## monoclinic CaLa₃Fe₄O₁₂ (Pm), neutral O vacancy (V_{O}) (site 1 of 8), 40-atom cell
HSE06 results
DOS near EF (about ±0.4 eV): 0.007 states/eV per atom
M_tot per cell: 40 μ_B
largest on-site spin moment: 4.168 μ_B

## tetragonal Ge (germanium) (P4₂/mnm), (101) slab, 9.7 Å film, hydrogen-capped
rev-vdW-DF2 results
calculated band gap: 1.40 eV

## monoclinic Co₂Hf₃Ge₄ (010) surface (C2/m), 6.0 Å film
PBEsol results
mean NN distance: 2.439 Å
slab thickness d between the centres of the outermost atoms: 4.433 Å
minimum atomic pair distance r_min: 2.222 Å

## In2Al3P5 (C2), (100) surface, 13.3 Å film
PBEsol results
E_vac − E_VBM: 4.74 eV